Computed values

HSE06 ΔSCF on r2SCAN+rVV10 geometries run on amorphous SiO2 with 4.1 OH groups/nm², C atom (in C2H7O2Si; bonded to 3 H and Si) of the adsorbed product of the step O-SiMe(OMe)2* + H2O → O-SiMe(OH)(OMe)* + MeOH (earlier: SiMe(OMe)3 binds at O-H and loses OMe as MeOH), coverage = 0.69/nm2 (remark: its lab check passed, but had no case like this; one small patch, and a learned potential made the glass; the surface is metastable, as it has a lower form; the product may have lower forms) finished: C 1s BE (vs. E_vac of the adsorbate-free surface, one-point calibration to experiment) = 290.13 eV